DFT results

Compound & Space group & Case & Functional & V/N [A^3/atom] \\
\hline
InGaCuO$_{4}$ & #160 & uniaxial strain ε = +2% along [0001] & SevenNet-l3i5 (machine-learned potential) & 12.0 \\
InGa$_{2}$N$_{3}$ & #146 & biaxial ε$_{∥}$ = -1.2%, (0001) plane & GFN1-xTB (tight binding) & 14.0 \\
ZrSn$_{3}$S$_{2}$Se$_{6}$ & #156 & - & PBE+D3(BJ) & 24.6 \\
ordered Ta$_{0.75}$Nb$_{0.25}$C & #12 & biaxial ε$_{∥}$ = +1%, (001) plane & r2SCAN & 11.3 \\